{"formula": "orthorhombic Cd3S2Se2Zn", "sg": "Pmm2", "xc": "DFT (PBE)", "enthalpy of formation [eV atom⁻¹]": -0.66}
{"formula": "orthorhombic HfN3Ti2", "sg": "Immm", "xc": "DFT (r2SCAN)", "remark": "doubtful: it includes the strain energy of another functional's geometry", "enthalpy of formation [eV atom⁻¹]": -1.96}